Computed values

compound; symmetry; case; theory; remark; work function φ [eV]
Al5Pd2Zr; -; (100) thin film, about 10 Å thick (on the ordered crystal's own axes), with Ga for the outermost Al; DFT-PBEsol; -; 4.5
Al3PdY3Si2; No. 189; (10-10) slab, 5.9 Å film; DFT-PBEsol; -; 3.2
ZnNi4; No. 87; (110) slab, 11.7 Å film; DFT-HSE06; doubtful: the cells may be in different spin or electronic states, so their differences needn't come from the stated change; 4.2
Ag7Cu; P4/mmm; (110) surface, 10.1 Å film; DFT-r2SCAN; -; 4.2